Calculated properties

| Formula | Symmetry | Case | Method | Remark | Energy of solution ΔE$_{sol}$ (ZPE not included) [eV] | ZPE-corrected solution energy (ZPE from r2SCAN) [eV] |
|---|---|---|---|---|---|---|
| VSi2 | P6222 | interstitial C, most stable site, C next to 4 Si and 4 V, C taken from CH4 with release of H2 | PBEsol on rescaled r²SCAN geometries | not checked against measurements | 4.03 | 3.48 |